First-principles data

La4SbTeS2 in Imma by r²SCAN+rVV10 -> mean Bader basin volume (La) 23.7 Å³, mean Bader basin volume (Sb) 42.0 Å³, mean Bader basin volume (Te) 41.0 Å³, mean Bader basin volume (S) 29.2 Å³
trisilver phosphate in C2/c by DFT (r2SCAN) -> mean Bader basin volume (Ag) 18.4 Å³, mean Bader basin volume (P) 2.8 Å³, mean Bader basin volume (O) 13.2 Å³
V3GaN in Pm-3m by DFT (r2SCAN) -> mean Bader basin volume (V) 10.9 Å³, mean Bader basin volume (Ga) 19.3 Å³, mean Bader basin volume (N) 9.8 Å³
HfGeS4 in Cmc21 by r²SCAN+rVV10 -> mean Bader basin volume (Hf) 12.0 Å³, mean Bader basin volume (Ge) 16.2 Å³, mean Bader basin volume (S) 25.4 Å³
Hf4InC2Bi in P-6m2 by DFT (r2SCAN) -> mean Bader basin volume (Hf) 14.1 Å³, mean Bader basin volume (In) 28.3 Å³, mean Bader basin volume (C) 14.6 Å³, mean Bader basin volume (Bi) 28.7 Å³
Sc2MoRh9 in P4/mmm by DFT (r2SCAN) -> mean Bader basin volume (Sc) 9.2 Å³, mean Bader basin volume (Mo) 12.3 Å³, mean Bader basin volume (Rh) 16.0 Å³
GaIrTiSc in P4mm by DFT (r2SCAN) -> mean Bader basin volume (Sc) 11.1 Å³, mean Bader basin volume (Ti) 9.9 Å³, mean Bader basin volume (Ir) 24.3 Å³, mean Bader basin volume (Ga) 21.1 Å³
AlY5Se4 in I4/m by DFT (r2SCAN) -> mean Bader basin volume (Y) 16.7 Å³, mean Bader basin volume (Al) 35.2 Å³, mean Bader basin volume (Se) 32.2 Å³
YGG garnet by DFT (r2SCAN) -> mean Bader basin volume (Y) 12.0 Å³, mean Bader basin volume (Ga) 8.0 Å³, mean Bader basin volume (O) 13.0 Å³
Fe5Li4Sb3O16 in Cm by r²SCAN+U -> mean Bader basin volume (Li) 3.1 Å³, mean Bader basin volume (Fe) 8.8 Å³, mean Bader basin volume (Sb) 9.1 Å³, mean Bader basin volume (O) 14.1 Å³
ScNiC in P42/mmc by DFT (r2SCAN) -> mean Bader basin volume (Sc) 10.2 Å³, mean Bader basin volume (Ni) 15.3 Å³, mean Bader basin volume (C) 13.4 Å³
InHgCl in I4/mmm by r²SCAN+rVV10 -> mean Bader basin volume (Hg) 28.6 Å³, mean Bader basin volume (In) 24.9 Å³, mean Bader basin volume (Cl) 28.8 Å³
ZnPt3Y2 in P63/mmc by DFT (r2SCAN) -> mean Bader basin volume (Y) 14.8 Å³, mean Bader basin volume (Pt) 22.5 Å³, mean Bader basin volume (Zn) 13.2 Å³
Sc5AsP4 in I4/m by DFT (r2SCAN) -> mean Bader basin volume (Sc) 10.6 Å³, mean Bader basin volume (As) 28.6 Å³, mean Bader basin volume (P) 27.4 Å³
Zn2Au10La in Fmmm by DFT (r2SCAN) -> mean Bader basin volume (La) 20.8 Å³, mean Bader basin volume (Au) 19.9 Å³, mean Bader basin volume (Zn) 11.3 Å³
Au5Pd6Mg in Cmmm by DFT (r2SCAN) -> mean Bader basin volume (Mg) 5.6 Å³, mean Bader basin volume (Pd) 16.5 Å³, mean Bader basin volume (Au) 17.9 Å³
WTi in P21/m by DFT (r2SCAN) -> mean Bader basin volume (Ti) 11.6 Å³, mean Bader basin volume (W) 20.7 Å³
Li3LaAs2 in P-3m1 by DFT (r2SCAN) -> mean Bader basin volume (Li) 3.7 Å³, mean Bader basin volume (La) 23.0 Å³, mean Bader basin volume (As) 40.8 Å³
Zn3Cu2Sc3 in P-62m by DFT (r2SCAN) -> mean Bader basin volume (Sc) 11.6 Å³, mean Bader basin volume (Cu) 19.8 Å³, mean Bader basin volume (Zn) 20.9 Å³
Ni6Zr5Mg in Immm by DFT (r2SCAN) -> mean Bader basin volume (Mg) 6.4 Å³, mean Bader basin volume (Zr) 14.4 Å³, mean Bader basin volume (Ni) 19.3 Å³
Sc2GaSb in Cmcm by DFT (r2SCAN) -> mean Bader basin volume (Sc) 12.6 Å³, mean Bader basin volume (Ga) 28.2 Å³, mean Bader basin volume (Sb) 38.0 Å³
Rb6MoP4 in P63mc by r²SCAN+rVV10 -> mean Bader basin volume (Rb) 30.2 Å³, mean Bader basin volume (Mo) 17.1 Å³, mean Bader basin volume (P) 41.9 Å³
SnInIrCa in C2/m by DFT (r2SCAN) -> mean Bader basin volume (Ca) 14.1 Å³, mean Bader basin volume (Ir) 27.3 Å³, mean Bader basin volume (In) 24.1 Å³, mean Bader basin volume (Sn) 24.0 Å³
Cr2NaCl6 in C2/m by r²SCAN+U -> mean Bader basin volume (Na) 9.8 Å³, mean Bader basin volume (Cr) 10.1 Å³, mean Bader basin volume (Cl) 29.7 Å³
Au4Ag3Mg in I4/mmm by DFT (r2SCAN) -> mean Bader basin volume (Mg) 5.7 Å³, mean Bader basin volume (Ag) 16.6 Å³, mean Bader basin volume (Au) 20.8 Å³
Ta8Cu3S24 in Pm by DFT (r2SCAN) -> mean Bader basin volume (Cu) 12.6 Å³, mean Bader basin volume (Ta) 12.1 Å³, mean Bader basin volume (S) 24.2 Å³
RuAgF6 in F-43m by DFT (r2SCAN) -> mean Bader basin volume (Ag) 19.1 Å³, mean Bader basin volume (Ru) 9.1 Å³, mean Bader basin volume (F) 14.4 Å³
RbNpF6 in R-3 by r²SCAN+U -> mean Bader basin volume (Rb) 25.7 Å³, mean Bader basin volume (Np) 14.9 Å³, mean Bader basin volume (F) 16.1 Å³
TaNb5W2 in I4/mmm by DFT (r2SCAN) -> mean Bader basin volume (Ta) 18.9 Å³, mean Bader basin volume (Nb) 16.1 Å³, mean Bader basin volume (W) 19.9 Å³
HfNi4Rh in F-43m by DFT (r2SCAN) -> mean Bader basin volume (Hf) 12.2 Å³, mean Bader basin volume (Ni) 11.4 Å³, mean Bader basin volume (Rh) 16.9 Å³
Ba5Sn3 in I4/mcm by DFT (r2SCAN) -> mean Bader basin volume (Ba) 35.6 Å³, mean Bader basin volume (Sn) 58.5 Å³
Ir2TiZr in P4/mmm by DFT (r2SCAN) -> mean Bader basin volume (Zr) 13.3 Å³, mean Bader basin volume (Ti) 8.4 Å³, mean Bader basin volume (Ir) 21.5 Å³